Computed values

With LAK on r²SCAN geometries, we obtain for the F-43m GaAs host with carbon incorporated at 3.12% of the gallium lattice positions (6.9×10²⁰ cm⁻³) (periodic neutral impurities, r2SCAN lattice of the undoped host, spin-orbit coupling neglected) (remark: not checked against measurements; one dopant per cell can't show mixed charge states) a number of free carriers per dopant atom in the host bands of 0.00.

With r²SCAN+rVV10, we obtain for the reaction Ga(C2H5)3(g) → Ga(C2H5)2* + C2H5* (dissociative adsorption) at two neighbouring rebonded atoms at a step's foot (bare Si and bare Si) on otherwise H-covered Si(001)-2×1 with rebonded SB steps (4.73 nm² cell) (remark: not checked against measurements) an E_ads before reaction (negative = bound) of -1.04 eV and a reaction energy from separated reactants to product of -3.30 eV.

Calculations on substitutional Gd on the Hf site with a paired O vacancy at the 180° domain boundary on the (010) plane in polar Pca2₁ HfO2 (same sign of tetragonal distortion in both domains, no polar-layer offset, defect of charge +1 at fractional coordinates (0, 0, 0) and (0.25, -0.25, -0.25) of the paraelectric parent, 3-coordinated oxygen site, wall area 53 Å² per defect) with r²SCAN+rVV10 (remark: the defect changes its form as the wall passes) yield a distance from Gd to its nearest bonded neighbor in the preferred domain of 2.20 Å and a Bader charge of Gd in its preferred domain of 2.17 e.

With LAK with a full core hole on r²SCAN geometries, we obtain for the mean spectrum of 8 random O atoms in amorphous form of InGaZnO4 (pristine, quenched model 3, 1 eV broadening, energies calibrated against the measured ZnO peak) (remark: not checked against measurements; a learned potential made the glass) an O K-edge XAS peak cross-section (1st of 2 peaks) of 0.97 Mb and an O K-edge absorption cross section at the 2nd of 2 peaks of 0.75 Mb.

With r²SCAN+rVV10, we obtain for Mg-substituted polar orthorhombic ZrO2 with Mg on 3.12% of cation sites and 1.56% of the O sites vacant to compensate it ((111) thin film, in-plane biaxial strain -1%, one Zr31MgO63 quasirandom supercell, homogeneous ferroelectric switching along the polar/spacer layer-exchange path) (remark: this method missed its lab check; real films switch at far lower fields) an intrinsic coercive field from the maximum slope of the switching path, forward of 8.7 MV/cm and an intrinsic coercive field for backward switching, from the steepest slope of the energy path of 6.1 MV/cm.

Calculations on the gas-phase dissociative ionization e⁻ + SiMe(OEt)2 → Si(OEt)2⁺ + CH3 + 2 e⁻ with PBE0-D3(BJ)//ωB97X-D3(BJ) (remark: not checked against measurements) yield a thermochemical onset at 0 K of 9.99 eV.

With HISS, we obtain for interstitial H in amorphous In-Ga-Zn oxide (In:Ga:Zn = 1:1:4) (156-atom sample no. 6) (remark: a learned potential made the glass; the activation energy is too high, to judge by measurements) a percolation threshold energy for long-range hopping above the most stable site, charge state +1 of 1.47 eV.

Calculations on Fe adatom on a free-standing InSe monolayer containing a single top-layer Se vacancy (adsorbed from below) with r²SCAN+rVV10 (remark: this method missed its lab check) yield an out-of-plane position relative to the sheet center plane of -2.89 Å.